Computed values

rev-vdW-DF2 run on the reaction CHCOH* → CHCO* + H* on Al/Ru-terminated RuAl(110) finished: length of the breaking O-H bond in the transition state = 1.32 Å, transition-state imaginary-mode wavenumber with immobile slab atoms, sign dropped = 1520 cm⁻¹, q_Bader(ads) at the TS = -1.09 e, zero-point vibrational energy correction to the forward reaction barrier = -0.20 eV
rev-vdW-DF2 run on HCOOH* dissociation into HCOO* + H* on the Ru(10-15) surface at an acac coverage of 1.8 nm⁻², 1.69 nm² cell, acac: acetylacetonate (remark: the barrier may be far too high, as the path may not begin at the reactant's lowest pose) finished: length of the breaking O-H bond in the transition state = 1.33 Å, transition-state imaginary-mode wavenumber with immobile slab atoms, sign dropped = 1082 cm⁻¹, q_Bader(ads) at the TS = -0.39 e, zero-point vibrational energy correction to the forward reaction barrier = -0.19 eV